Calculated properties

A rhenium-for-silicon substitution (ReSi) in 4H-SiC (4H polytype, charge +2, spin 1/2, on the quasi-cubic site of Si, about C1 symmetry, nucleus: Si with 4 C at 1.86 to 1.92 Å, 3.15 Å from the atom with the most spin, mean of 2 alike) was studied in DFT-HSE06 (remark: the isotropic part lacks core polarization), where its isotropic ²⁹Si hyperfine coupling a equals -25.1 MHz and its axial ²⁹Si hyperfine coupling b (A∥ = a + 2b) equals -2.75 MHz.
A substitutional selenium dopant paired with a substitutional antimony dopant (SeSi–SbSi) in Si (charge 0, spin 1/2, about C3v symmetry, nucleus: Si with 3 Si at 2.33 to 2.34 Å and 1 Se at 2.42 Å, with the most spin, mean of 3 alike) was studied in r2SCAN on HSE06 geometries (remark: probably depends on the cell's size; the isotropic part lacks core polarization), where its isotropic ²⁹Si hyperfine coupling a equals -29.9 MHz and its axial ²⁹Si hyperfine coupling b (A∥ = a + 2b) equals -11.6 MHz.